Crystal & Symmetry & System & Method & Remark & Result \\
\hline
tetragonal Pb2TaSnO6 & P4/mmm, #123 & on the lattice of Ca2TaSnO6 & DFT-r2SCAN & - & mean nearest-neighbour distance 2.160 Å; average Pb-site bond length (12 nearest neighbors) 2.845 Å \\
Ca2ZrTiO6 & P4/mmm & - & PW91 & doubtful: it includes the strain energy of another functional's geometry & formation energy -3.14 eV atom⁻¹ \\